the gas-phase protolysis Hf(N(CH3)2)3Cp + CH3OH → Hf(N(CH3)2)2(CH3O)Cp + HN(CH3)2 was studied in ωB97X-D3(BJ), where its r_Hf–O (new bond in product 1) equals 1.95 Å, its Hf-O Mayer BO (bond formed, product 1) equals 1.03, its q_Hf (Hirshfeld, product 1) equals 0.65 e, its newly formed H–N bond distance in product 2 equals 1.01 Å and its Mayer bond index for the H-N bond formed in the second product equals 0.98.

the first intermediate in the aqueous cleavage of the Hf-O bond of Hf(OH)3-OY(OH)2(H2O) (a cluster model of doped or mixed HfO2) by H3PO4 (3 further explicit waters, etchant at 1 mol/L, a path on which the metal first binds the new group; at this point: with the bond whole and a new group other than water on the metal) was studied in B3LYP-D4/C-PCM, where its Hf–O distance to the leaving group equals 2.169 Å.

the first transition state in the aqueous cleavage of the Hf-O bond of Hf(OH)3-OY(OH)2(H2O) (a cluster model of doped or mixed HfO2) by H2O2 (keeping its O-O bond) (3 further explicit waters, etchant at 1 mol/L, a path on which the metal first binds the new group; at this point: Hf-O forms and H transfer) was studied in B3LYP-D4/C-PCM, where its Hf–O distance to the leaving group equals 2.128 Å, its magnitude of the imaginary wavenumber equals 54 cm-1, its forming Hf–O bond distance equals 3.406 Å and its angle between the forming bond and the leaving-group bond equals 76 deg.

Within ωB97X-D3(BJ), the gas-phase ligand exchange Hf(CH3O)(CH3)3 + Al(CH3)3 → Hf(CH3)4 + Al(CH3O)(CH3)2 is found to have a length of the reacting Hf–O bond in the first reactant of 1.91 Å, a BO_Mayer(Hf–O) of the reacting bond in reactant 1 of 1.06, a Hirshfeld atomic charge on hafnium in reactant 1 of 0.80 e, a separation between the Al and C atoms of the second reactant's reacting bond of 1.96 Å, a BO_Mayer(Al–C) of the reacting bond in reactant 2 of 1.05 and a Hirshfeld partial charge on the Al atom of the second reactant of 0.59 e.

the second intermediate in the aqueous cleavage of the Hf-O bond of Hf(OSiH3)2(OH)-OSiH3 (a cluster model of a silicate of Hf) by HF with H3O⁺ (3 further explicit waters, etchant at 1 mol/L, its parts already together, a path on which the metal first binds the new group; at this point: with the bond whole and a new group other than water on the metal) was studied in B3LYP-D4/C-PCM, where its Hf–O distance to the leaving group equals 2.247 Å, its new-bond length d(Hf–F) equals 1.978 Å and its bond angle between the newly attached and departing groups equals 168 deg.

Within ωB97X-D3(BJ), the TS of the protolysis Hf(CH3O)2(NH2)2(g) + NH3(g) → Hf(CH3O)(NH2)3(g) + CH3OH(g) (singlet pathway) is found to have a distance between the Hf and O atoms of the bond being broken of 2.26 Å, a Mayer bond order (MBO) of the Hf–O bond being broken of 0.44, a distance between the H and N atoms of the bond being broken of 1.38 Å, a Mayer bond order (MBO) of the H–N bond being broken of 0.39, a forming Hf–N bond length of 2.23 Å and a Mayer bond order of the forming Hf-N bond of 0.67.

the product complex for the gas-phase ligand-exchange reaction Hf(CH3O)4 + SiH2Cl2 → Hf(CH3O)3Cl + SiH2ClOCH3 (singlet spin state) was studied in ωB97X-D3(BJ), where its Hf–O distance (bond broken in the reaction) equals 2.23 Å, its Mayer bond index of the Hf-O bond that the reaction cleaves equals 0.36, its Si–Cl distance (bond broken in the reaction) equals 4.57 Å, its Mayer bond index of the Si-Cl bond that the reaction cleaves equals 0.00, its distance between the Hf and Cl atoms that become bonded in the reaction equals 2.39 Å and its bond order (Mayer) of the Hf–Cl bond formed on going from reactants to products equals 0.99.

the transition state in the aqueous cleavage of the Hf-O bond of Hf(OSiH3)2(OH)-OSiH3 (a cluster model of a silicate of Hf) by OH⁻ (3 further explicit waters, etchant at 1 mol/L, hydrolysis; at this point: Hf-O breaks) was studied in B3LYP-D4/C-PCM, where its Hf–O distance to the leaving group equals 3.377 Å and its magnitude of the imaginary wavenumber equals 40 cm-1.

the protonolysis reaction Hf(OH)3I(g) + H2O(g) → Hf(OH)4(g) + HI(g) was studied in ωB97X-D3(BJ), where its r_Hf–O (new bond in product 1) equals 1.93 Å, its Hf-O Mayer BO (bond formed, product 1) equals 0.99, its q_Hf (Hirshfeld, product 1) equals 0.88 e, its newly formed H–I bond distance in product 2 equals 1.61 Å and its Mayer bond index for the H-I bond formed in the second product equals 0.99.

Within B3LYP-D4/C-PCM, transition state 2 of the aqueous-phase Hf(OH)3-OHf(OH)3 + H3PO4 reaction (Hf–O scission, cluster model of HfO2) (1 further explicit water, etchant at 1 mol/L, a path on which the metal first binds the new group; at this point: H transfer) is found to have a Hf–O distance to the leaving group of 2.097 Å and a magnitude of the imaginary wavenumber of 880 cm-1.

Within ωB97X-D3(BJ), the pre-reactive complex for the protonolysis reaction Hf(CH3O)3(NH2) + NH3 → Hf(CH3O)2(NH2)2 + CH3OH in the gas phase (singlet spin state) is found to have a Hf–O distance (bond broken in the reaction) of 1.99 Å, a Mayer bond index of the Hf-O bond that the reaction cleaves of 0.93, a H–N distance (bond broken in the reaction) of 1.02 Å, a Mayer bond index of the H-N bond that the reaction cleaves of 0.97, a distance between the Hf and N atoms that become bonded in the reaction of 2.42 Å and a bond order (Mayer) of the Hf–N bond formed on going from reactants to products of 0.31.

the protonolysis reaction HfI4(g) + CH3CH2OH(g) → Hf(CH3CH2O)I3(g) + HI(g) was studied in ωB97X-D3(BJ), where its r_Hf–O (new bond in product 1) equals 1.86 Å, its Hf-O Mayer BO (bond formed, product 1) equals 1.22, its q_Hf (Hirshfeld, product 1) equals 0.52 e, its newly formed H–I bond distance in product 2 equals 1.61 Å and its Mayer bond index for the H-I bond formed in the second product equals 0.99.